* Ba2PdLi (R3m): PET-OMat-S (machine-learned potential) formation energy per atom -0.33 eV/atom
* Cr5Pt (Cmmm, No. 65): DFT-PBEsol (remark: doubtful) formation energy per atom 0.07 eV/atom
* LaCu2BiO2Se2 (P4mm, No. 99): hybrid DFT (HSE06) formation energy per atom -1.44 eV/atom
* In5SnBiSb2Te (P1, No. 1): DFT-PBEsol formation energy per atom -0.05 eV/atom